{"formula": "smithsonite (zinc carbonate)", "case": "(10-17) facet, outermost layer a half-occupied layer of ZnO2, subsurface CO and ZnO2", "xc": "r²SCAN", "specific surface energy [J/m^2]": 0.63}
{"formula": "Sr10Bi4O3", "sg": "I4/mmm", "case": "(103) surface, ending in Sr over SrO", "xc": "r²SCAN+rVV10", "work function φ [eV]": 2.33}
{"formula": "TaTi2O6", "sg": "P42nm", "case": "(110) facet, outermost layer 3 O, subsurface Ti4Ta2O6", "xc": "r²SCAN+U", "outward shift δz of outer O atoms with respect to mid-slab [Å]": -0.05}
{"formula": "Al3BC3", "sg": "P63cm", "case": "Si on Al's site, site 2a at 0 0 0, in the growth that favours it most", "xc": "r²SCAN with HSE06 band edges", "formation energy E_f of the defect with charge +1 for a Fermi level at the top of the valence band [eV]": -0.65}
{"formula": "trirutile Ta2CrO6", "sg": "P42/mnm", "xc": "r²SCAN", "magnetization M [μ_B/atom]": 0.00}
{"formula": "CsOH·3H2O", "sg": "P21/c", "case": "H vacancy, site 4e at 0.35 0.66 0.41", "xc": "r²SCAN+rVV10 with HSE06 band edges", "E(3+/2+) - E_VBM [eV]": 0.86, "E_CBM - E(3+/2+) [eV]": 5.65, "E(2+/+) - E_VBM [eV]": 1.87, "E_CBM - E(2+/+) [eV]": 4.64, "E(+/-) - E_VBM [eV]": 2.25, "E_CBM - E(+/-) [eV]": 4.26}
{"formula": "Pt (platinum)", "sg": "Fm-3m", "case": "vacancy-mediated Au diffusion on the Pt sublattice, fcc", "xc": "r²SCAN", "migration energy (E_m) for three-dimensional transport [eV]": 1.16, "maximum saddle-point energy of jumps in which the solute moves [eV]": 0.70, "Q (diffusion) [eV]": 1.74, "formation energy of a vacancy [eV]": 0.58, "solute-vacancy binding energy (positive when binding is favorable) [eV]": 0.00, "measured": "Pt (Fm-3m): activation energy of diffusion 252 kJ/mol (for Au, dilute)"}
{"formula": "Al12CaSi4O27", "sg": "P-3", "case": "(11-22) facet, outermost layer O (out of 3 O), subsurface a half-occupied layer of O, 2 O (out of 3 O) and O", "xc": "r²SCAN", "theoretical surface gap [eV]": 4.05}
{"formula": "cerussite (PbCO3)", "sg": "Pnma", "case": "Bi on Pb's site", "xc": "r²SCAN with HSE06 band edges", "remark": "further charges may be stable", "FWHM at 300 K of the luminescence from hole capture by a centre of charge 0 [eV]": 0.78}
{"formula": "CuLiCO3", "sg": "P21/c", "case": "vacant Cu site, under the most favorable growth conditions for the defect", "xc": "r²SCAN with HSE06 band edges", "remark": "further charges may be stable", "defect formation energy at mid-gap [eV]": -0.65}
{"formula": "AlLu3O6", "sg": "Cmc21", "case": "native Lu interstitial", "xc": "HSE06", "E(3+/+) - E_VBM [eV]": 4.00, "E_CBM - E(3+/+) [eV]": 1.79, "E(+/0) - E_VBM [eV]": 5.51, "E_CBM - E(+/0) [eV]": 0.28, "E(0/2-) - E_VBM [eV]": 5.63, "E_CBM - E(0/2-) [eV]": 0.16}
{"formula": "SnCu3", "sg": "P63/mmc", "case": "Sr in dilute solid solution", "xc": "r²SCAN", "remark": "it replaces Sn; with a chemical potential of 0.0 eV for the replaced atom", "heat of solution with respect to the pure elemental solute [eV]": 0.53}